PET-OMAD-S (machine-learned potential) gives the (001) facet of Mg6SiGe2 (Immm) (film 20.2 angstroms in thickness) a specific surface energy of 0.83 J m⁻².

DFT-PBEsol predicts that the (11-20) facet of TaNbCN (R3m) (film 9.4 angstroms in thickness) has a specific surface energy of 2.98 J m⁻².

PET-MAD-S 1.6 (machine-learned potential) gives the (110) surface of NbP (I41md) (5.9 Å film) a specific surface energy of 2.19 J m⁻².

DFT (LDA) predicts that the (11-20) facet of InBNSb (R3m) (film 9.0 angstroms in thickness) (remark: doubtful: it includes the strain energy of another functional's geometry) has a specific surface energy of 0.77 J m⁻².

PET-OMat-S (machine-learned potential) gives the (110) facet of Heusler VFe2Al (film 8.0 angstroms in thickness) a specific surface energy of 2.75 J m⁻².

DFT (LDA) predicts that the (10-10) facet of Hf2TiC3 (P-3m1) (film 11.1 angstroms in thickness) (remark: doubtful: it includes the strain energy of another functional's geometry) has a specific surface energy of 4.20 J m⁻².

MACE-MPA-0 (machine-learned potential) gives the (0001) facet of D019 Mg3Sn (film 10.3 angstroms in thickness) a specific surface energy of 0.46 J m⁻².

DFT-r2SCAN predicts that the (001) surface of monoclinic InGaO3 (C2/m) (11.9 Å film) (remark: doubtful: it includes the strain energy of another functional's geometry) has a specific surface energy of 1.59 J m⁻².